InO4W in Cmmm, orthorhombic, (010) face, thickness t = 7.0 Å by HSE (remark: doubtful: it includes the strain energy of another functional's geometry) => surface energy σ 0.76 J/m2
Ge2MgRu2 in I4/mmm, tetragonal, Os-for-Ru substitution (OsRu), 1 out of 10 by GGA-PBEsol => substitutional energy 0.75 eV